{"compound": "tetragonal lanthanum orthovanadate", "space_group": "I41/amd", "system": "vanadium-site rhodium (Rh_V)", "method": "the study of a defect (r2SCAN, along one configuration coordinate)", "width of the defect's emission band at half its height, at 300 K [eV]": 0.62, "defect's Huang-Rhys factor": 9.9}
{"compound": "scheelite hafnium germanate", "system": "germanium-site iron (FeGe)", "method": "the study of a defect (r2SCAN, along one configuration coordinate)", "width of the defect's emission band at half its height, at 300 K [eV]": 0.73, "defect's Huang-Rhys factor": 13.9}
{"compound": "tetragonal ordered Zr0.75Ti0.25O2", "space_group": "I-42m", "system": "zirconium-site aluminum (AlZr)", "method": "the study of a defect (r2SCAN, along one configuration coordinate)", "width of the defect's emission band at half its height, at 300 K [eV]": 0.67, "defect's Huang-Rhys factor": 24.6}
{"compound": "monoclinic Zn2WO4", "space_group": "C2/c", "system": "oxygen-site phosphorus (PO)", "method": "the study of a defect (r2SCAN, along one configuration coordinate)", "width of the defect's emission band at half its height, at 300 K [eV]": 0.55, "defect's Huang-Rhys factor": 55.6}